According to MACE-MPA-0 (machine-learned potential), Re2SbS2 in P21/m, no. 11 has a heat of formation of -0.18 eV atom⁻¹. At the DFT (LDA) level, a neutral O vacancy defect (Vac_{O}) in cubic rhenium(VI) oxide in Pm-3m, no. 221 (supercell size: 32 atoms, chemical potential limit: Re-rich) (remark: doubtful: it includes the strain energy of another functional's geometry) shows a formation energy E_f of 2.38 eV. At the SevenNet-l3i5 (machine-learned potential) level, a neutral Ge-on-Se antisite (Ge_{Se}) (next to 3 Ge) in GeSb2Se4 in R3m, no. 160 (28-site supercell, all Δμ = 0 relative to the elemental phases) (remark: doubtful: it includes the strain energy of another functional's geometry) shows a formation energy E_f of 1.18 eV. At the PET-OMat-S (machine-learned potential) level, K on the Sr site (K_{Sr}) in ordered Ba0.5Sr0.5NbO3 in Fm-3m, no. 225 (1 out of 4) shows a ΔE_sub of 0.85 eV.